KTh2Ga2Ge2N2 in R-3m; r²SCAN+rVV10; volume 23.2 Å³ per atom